TASK gives orthorhombic intermetallic HfZrBi (Pnma) an average DOS within approximately ±0.4 eV of the Fermi level of 0.597 states/eV per atom.

HISS gives monoclinic intermetallic Y₄Ir₂Pd (C2/m) an average DOS within approximately ±0.4 eV of the Fermi level of 0.418 states/eV per atom.